Computed values

r²SCAN+rVV10 predicts that cubic In4Cd4Pd4IrLi3 in P-43m has a magnetic moment of 0.0 μB per atom.
r2SCAN predicts that trigonal Al2BeThYSi3 in P3m1 has a calculated band gap of 0.0 eV.
r2SCAN predicts that monoclinic Zn23SiS24 in Cm has a formation energy of -0.9 eV per atom.
r²SCAN+rVV10 gives SnClF2 in Cm a shear modulus of 16 GPa and a Young's modulus of 41 GPa.
r2SCAN gives ThCr2Si2-type Ru2BaAs2 a formation energy of -0.8 eV per atom.
r²SCAN+rVV10 predicts that the (10-14) face of rhombohedral Th2CN in R-3m has a work function of 1.9 eV.
a search for surface states (r²SCAN+rVV10) predicts that cubic aluminium arsenide has a calculated part of the gap that surface states fill of 0.47 eV, a calculated reach of filled surface states into the gap of 0.00 eV and a calculated reach of empty surface states into the gap of 0.47 eV.
r²SCANh gives monoclinic HgAg2GeS4 in Pc a calculated least direct gap of 1.52 eV, a calculated band gap with spin-orbit coupling of 1.50 eV, a density of 5.54 g/cm³ and an energy above competing phases of -11 meV/atom. When HgAg2GeS4 (orthorhombic) is measured, the density is 5.629 g/cm³ (X-ray density).
G0W0 with spin-orbit coupling predicts that rhombohedral Li2SbAsF12 in R-3 has a calculated band gap of 10.8 eV.
PBEsol predicts that tetragonal NbBaCN in P4/nmm has a magnetic moment of 0.0 μB per atom.
r2SCAN predicts that Ti29N30 in P-1 has a magnetic moment of 0.0 μB per atom.
PBEsol predicts that the (11-22) surface of TaNi2Be in P63/mmc (no spin) has a surface energy of 2.9 J/m².